Simulation summary

RPBE on r²SCAN geometries predicts that a recoiling N atom in GaN (gallium nitride) (space group No. 186) (wurtzite phase, primary knock-on atom with 4 Ga nearest neighbors, 192-atom simulation cell, T = 0 K, initial velocity along [0.45 -1 0.55 0.56], 32° from the vector to a nearest neighbor, aimed 1.0 Å wide of the Ga atom 1.6 Å ahead, one 15.7 eV recoil event) (remark: not checked against measurements) has a max. PE over trajectory frames (perfect lattice taken as zero) of 12.90 eV.